Simulation summary

formula & system & method & remark & result \\
\hline
bare Si(001)-2×1 in a supercell containing four dimers & reaction GeH4(g) → GeH3* + H* (dissociative adsorption) at the two atoms of one dimer (bare Si and bare Si), 1.18 nm² surface cell & HSE06-D3(BJ)//r2SCAN+rVV10 & r2SCAN+rVV10 missed its lab check on barriers & activation energy from the adsorbed state 0.39 eV; transition-state energy relative to the separated reactants -0.20 eV; activation energy for the back reaction 2.22 eV; energetic span δE, max(E$_{j}$ − E$_{i}$) with state j after state i 0.39 eV \\
α-cristobalite SiO2(101) with 4.9 single silanols per nm² & etch step (*O)SiF3 + CF4(g) → *OCF3 + SiF4(g) (CF4 breaking the last Si-O back bond; once the site has reacted with 2 HF), 1.63 nm² cell & HSE06-D3(BJ)//r2SCAN+rVV10 & r2SCAN+rVV10 missed its lab check on barriers & activation energy from the adsorbed state 3.30 eV; transition-state energy relative to the separated reactants 3.16 eV; backward barrier from the surface-bound products 3.19 eV; overall activation barrier including desorption (largest uphill energy difference from any state to a later one) 3.30 eV \\